DFT results

A Nb–Sr defect pair (Nb_Hf–Sr_Hf) in monoclinic HfO2 (charge -2, spin 1/2, about C1 symmetry, nucleus: Hf with 7 O at 2.04 to 2.25 Å, 3.55 Å from the atom with the most spin) was studied in PBEsol on HSE06 geometries (remark: hardly checked against measurements for such a metal; the isotropic part lacks core polarization), where its isotropic ¹⁷⁷Hf hyperfine coupling a equals 6.24 MHz and its axial ¹⁷⁷Hf hyperfine coupling b (A∥ = a + 2b) equals 0.26 MHz. Within PBEsol on HSE06 geometries, W substituting for Hf (W_Hf) in HfZrO4 (space group Pc, no. 7) (polar orthorhombic phase, Hf and Zr in alternate (001) planes, charge 0, spin 1, about C1 symmetry, nucleus: Hf with 7 O at 2.05 to 2.25 Å, 3.53 Å from the atom with the most spin) (remark: hardly checked against measurements for such a metal; the isotropic part lacks core polarization) is found to have an isotropic ¹⁷⁷Hf hyperfine coupling a of 5.68 MHz and an axial ¹⁷⁷Hf hyperfine coupling b (A∥ = a + 2b) of 0.39 MHz.